Q: What does PBE+D3(BJ) give for trigonal ordered MoS0.25Se1.75 (space group P3m1, trigonal) (+1% (0001) biaxial strain, out-of-plane dimension fixed)?
A: The mean nearest-neighbour distance is 2.512 Å, the shortest Se nearest-neighbour distance is 2.529 Å and the longest Se–neighbour distance in the first coordination sphere is 2.538 Å.

Q: What does DFT-PBE give for Ba2ScNbO6 (space group Fm-3m) (on the lattice of Ba2YNbO6)?
A: The mean nearest-neighbour distance is 2.255 Å and the average Sc-site bond length (6 nearest neighbors) is 2.205 Å.

Task: estimate the r2SCAN+D3(BJ) result for trigonal TiSnS4 (space group P3m1, trigonal) (at the lattice parameters of ZrSnS4).
Answer: mean nearest-neighbour distance 2.527 Å and average Ti-site bond length (6 nearest neighbors) 2.483 Å

Task: estimate the DFT-PBEsol result for tetragonal HfZrGeTiO8 (space group I-4, tetragonal) (at the lattice parameters of HfZrGeSiO8).
Answer: mean nearest-neighbour distance 1.845 Å and average Ti-site bond length (4 nearest neighbors) 1.829 Å